crystal & system & functional & remark & result \\
\hline
(10-14) surface of NiCl2 & ligand transfer Cl* + Al(CH3)3 → CH3* + AlCl(CH3)2, which hands CH3 to a top Ni atom (originally bonded to 5 Cl), lateral cell area of 1.44 nm² & r2SCAN+rVV10 & not checked against measurements & ΔE_ads before reaction (negative if bound) -1.25 eV; E_rxn for the most stable form of the surface found, isolated reactants to isolated products 0.59 eV \\
pristine Pt(111) surface & etch step HF(g) → F (on 1 Pt) + H (on 1 Pt) (HF breaking its H-F bond), lateral cell area of 1.07 nm² & r2SCAN+rVV10 & not checked against measurements; its electronic state is in doubt & ΔE_ads before reaction (negative if bound) -0.24 eV; reaction energy from the separated reactants to the product 0.16 eV \\